Computed values

- MoSeTe (space group P-6m2): B3LYP+D3(BJ)-ATM calculated max. energy gap near E<sub>F</sub> 1.043 eV, calculated HOMO-LUMO gap 1.043 eV